{"compound": "Cu growth on Cu(111) by thermal ALD with Cu(hfac)2 and HCOOH pulses, in that order", "system": "doses: 10 Pa for 2 s then 100 Pa for 10 s, with 5 s purges, hfac: hexafluoroacetylacetonate", "method": "a mean-field microkinetic model on r2SCAN+rVV10//rev-vdW-DF2 (worse than guessing on published processes)", "remark": "this model missed its lab check; the precursor already loosens a ligand as it lands; the model has no sink for the precursor's carbon, so any that stays limits growth; self-limited growth, with solid C favoured", "net Cu growth per cycle (200 °C) [atoms/nm²]": 1.5, "net Cu growth per cycle (300 °C) [atoms/nm²]": 1.3}